First-principles data

- surface of amorphous HfO$_2$, initially bare, where 7.5 O per nm² are each replaced by 2 F, recoil ejection of HfF from the surface, kick along the outward normal to the group HfF as a whole, which has 1 Hf-O and 5 Hf-F bonds to the surface and whose Hf lies 2.21 Å below the highest atom, 1.19 nm² cell at 0 K, one trajectory after a recoil of 15.19 eV, the departing fragment being the kicked atoms with any ligands that hung on them, less any that have broken away: r2SCAN molecular dynamics (remark: may be off, as the trajectory didn't conserve energy well; a learned potential made the glass) M$_{frag}$ (atomic spheres) at 14.75 fs 0.00 Bohr magnetons, M$_{frag}$ (atomic spheres) at 27.58 fs 0.00 Bohr magnetons, M$_{frag}$ (atomic spheres) at 46.87 fs 0.00 Bohr magnetons, M$_{frag}$ (atomic spheres) at 65.16 fs 0.00 Bohr magnetons, M$_{frag}$ (atomic spheres) at 87.57 fs 0.00 Bohr magnetons, M$_{frag}$ (atomic spheres) at 116.18 fs 0.00 Bohr magnetons